Within BEEF-vdW, Na substituting for Zn (Na(Zn)) in ZnGa₂O₄ spinel (1 out of 8) is found to have a net spin moment of the cell of 0.998 μB and a largest spin moment on one atom of 0.087 μB.
Within MACE-MPA-0 (machine-learned potential), Fe₂Co₃NiPd₂ (P1̄, no. 2) (remark: doubtful: the cells may differ in a second way, such as a distortion that only some of them made, so their differences needn't come from the stated change) is found to have an energy of mixing from Fe2Co3Ni3 and Fe2Co3Pd3 in the C2/m structure of 20.97 meV/atom.
Within revPBE0, a neutral Zn-on-Bi antisite in Sr2ZnAsBi (P21/m) (30-atom cell) (remark: doubtful: a hybrid seldom loses a moment, so this one has probably kept a false state from its start) is found to have a calculated widest gap near the Fermi level of 0.388 eV, a calculated gap between filled and empty levels of 0.000 eV, a net spin moment of the cell of 0.000 μB and a largest spin moment on one atom of 0.000 μB.
The (0001) surface of Cs2CeCl6 (P-3m1) (12.0 Å film) was studied in PBEsol, where its surface energy equals 0.06 J/m2.
Ni₂Au₂In (C2/c, no. 15) was studied in HSE06, where its density of states within about 0.4 eV of the Fermi level equals 0.375 states/eV per atom.
S substituting for Se (4-fold site) in Rh4InSe8 (I-4m2) (1 in 16) was studied in r2SCAN, where its density of states within about 0.4 eV of the Fermi level equals 0.543 states/eV per atom.
Within HSE06, CdSnS₂ (P6₃mc, no. 186) is found to have a calculated band gap of 1.56 eV.
V₂Al₃ (C2/m, no. 12) was studied in PET-MAD-S 1.6 (machine-learned potential), where its volume equals 14.5 Å³/atom.